Calculated properties

According to r2SCAN molecular dynamics, the recoil ejection of HfF from the surface of fluorinated monoclinic HfO$_2$(001), 7.6 nm⁻² bridging F, then 5.7 nm⁻² O swapped for 2 F each (single-trajectory MD, 7.658 eV recoil of the whole HfF group along the outward surface normal, 2 Hf-O and 5 Hf-F bonds to the surface, Hf 1.61 Å below the highest atom, 1.06 nm² cell, 0 K) (remark: may be off, as the trajectory didn't conserve energy well) has a potential energy change at 242.04 fs of 4.89 eV and a potential energy change at 308.03 fs of 4.70 eV.
According to transition-state theory on HSE06-D3(BJ)//r2SCAN+rVV10 with a ωB97M-V cluster correction, the etch step (*Ge)2(*GeH)Ge(CH3) + HF(g) → (*Ge)2GeF(CH3) + *GeH2 (HF breaking the Ge-Ge dimer bond) on H-terminated Ge(100)-(2×1) (one H per dimer atom) (computational cell spanning 1.28 nm² in the surface plane) (remark: r2SCAN+rVV10 missed its lab check on barriers) has a log10 of the reaction rate per free site in s⁻¹ from the gas phase at 1 Torr and 25 °C of -19.2, a log10 of the reaction rate per free site in s⁻¹ from the gas phase at 1 Torr and 250 °C of -9.6, a log10 of the reaction rate per free site in s⁻¹ from the gas phase at 1 Torr and 600 °C of -4.5 and a log10 of the rate constant in s⁻¹ for reaction from the adsorbed state at 25 °C of -12.4.
At the PBEsol ΔSCF on r2SCAN geometries level, a substitutional magnesium impurity at the titanium site paired with interstitial hydrogen in rutile (TiO$_2$) (charge -1, atom: O with 2 Ti at 1.85 to 1.89 Å and 1 Mg at 2.05 Å, 2.1 Å from the defect) (remark: such values missed their lab check) shows an O 1s binding energy shift with respect to the pristine bulk of -0.18 eV.
According to RPBE//rev-vdW-DF2, the reaction Ni(iPr-amd)2* → Ni(CH3CH(CH3)NC(CH3)NC(CH3)CH3)(iPr-amd)* + H* on Al/Ni-terminated NiAl(110) precovered with 0.6 iPr-amd per nm² (1.64 nm² cell, iPr-amd: N,N'-diisopropylacetamidinate) (remark: any barrier to entering the layer is left out) has a transition-state energy referenced to the vapour-phase reactant of 3.59 eV.
At the rev-vdW-DF2 level, SiHCl3 adsorbed on Co/Si-terminated CoSi(100) precovered with 8.5 Cl per nm² (1.17 nm² cell) (remark: this method missed its lab check on clean surfaces; the surface itself rearranges; a pose with a barely broken bond is lower; an adsorbed state may be short-lived; it may split as it lands; it binds differently on the clean surface) shows a change in adsorption energy relative to the clean surface (positive = weaker binding) of 0.84 eV.
At the ωB97X-D3(BJ) level, the gas-phase ligand exchange AlH(CH3)2 + SiH(CH3)3 → AlH2(CH3) + Si(CH3)4 shows a ΔS of reaction at 1 bar and 298 K of -23.7 J/(mol K) and a ΔZPVE from reactants to products of -1.6 kJ mol⁻¹.
According to G0W0@ωB97X-D3(BJ)//ωB97X-D3(BJ), gaseous SnH3(hmds) (name: (bis(trimethylsilyl)amido)trihydridotin) (remark: not checked against measurements) has a binding energy of occupied level 2, counted from the highest, with levels of like energy grouped of 10.3 eV, a binding energy of occupied level 3, counted from the highest, with levels of like energy grouped of 10.7 eV, a binding energy of occupied level 4, counted from the highest, with levels of like energy grouped of 11.3 eV, a binding energy of occupied level 5, counted from the highest, with levels of like energy grouped of 11.4 eV, a binding energy of occupied level 6, counted from the highest, with levels of like energy grouped of 12.0 eV and a binding energy of occupied level 7, counted from the highest, with levels of like energy grouped of 12.0 eV.
According to ωB97M-V/SMD//B3LYP-D4 with 12 explicit outer waters, [Sr(NH$_2$OH)(OH)(H$_2$O)$_6$]⁺(aq) (dodecahedral, singlet, ligand bound by 1 amine N, protonated at O on N; ligand, in any protonation state: hydroxylamine) has a combined IAO charge of all outer-sphere H2O molecules of 0.24 e.